interstitial H near the interface of Si4O5N2 on Si(001), 0.0 Å into the amorphous Si4O5N2 from interface 1, bonded to 1 Si at charge +1, bonded to 1 Si at charge -1; hybrid DFT (HSE06) (remark: one site in one model; includes a wider rearrangement of the stack; its rebonding leaves an atom further out short of a bond; this method missed its lab check); +1/0 CTL with respect to the VBM of Si: 0.42 eV; EC − Et (+1/0, Si): 0.70 eV; +1/0 CTL referenced to the VBM of amorphous Si₄O₅N₂: 2.91 eV; energy from the +1/0 transition level up to the amorphous Si₄O₅N₂ CBM: 3.09 eV
O vacancy near the interface of Hf₀.₅Zr₀.₅O₂/SiO₂ on Si(001), lower Si(001) face, interface 4 with a-SiO₂, site 1.3 Å into the SiO₂, bonded to 2 Si; hybrid DFT (HSE06) (remark: one site in one model; one charge is only metastable; this method missed its lab check); +1/0 CTL with respect to the VBM of Si: -0.94 eV; EC − Et (+1/0, Si): 2.07 eV; +1/0 CTL referenced to the VBM of amorphous Hf₀.₅Zr₀.₅O₂: 2.35 eV; energy from the +1/0 transition level up to the amorphous Hf₀.₅Zr₀.₅O₂ CBM: 2.96 eV; +1/0 CTL referenced to the VBM of amorphous SiO₂: 2.85 eV; energy from the +1/0 transition level up to the amorphous SiO₂ CBM: 4.62 eV
V_Si near the Si₂N₂O/Si(001) interface, 3.5 Å into Si from interface 1, 4-fold Si-coordinated site; hybrid DFT (HSE06) (remark: one site in one model; a nearby site is lower; a lower state of another sort isn't counted; a broken-symmetry spin state; this method missed its lab check); 0/-1 CTL with respect to the VBM of Si: 0.75 eV; EC − Et (0/-1, Si): 0.37 eV; 0/-1 CTL referenced to the VBM of amorphous Si₂N₂O: 2.24 eV; energy from the 0/-1 transition level up to the amorphous Si₂N₂O CBM: 2.76 eV; -1/-2 CTL with respect to the VBM of Si: 1.10 eV; EC − Et (-1/-2, Si): 0.02 eV
Si dangling bond (backed by two O and one Si) with Al in place of the Si near the interface of SiO2 on Si(001) (model 2), 0.9 Å deep in a-SiO₂, measured from interface 1; HISS (remark: one site in one model; a metastable level in HSE06; the defect moves or rebonds away from this site; the carrier is trapped on other atoms nearby; the same calculation in HSE06 missed its lab check); 0/-1 CTL with respect to the VBM of Si: 1.15 eV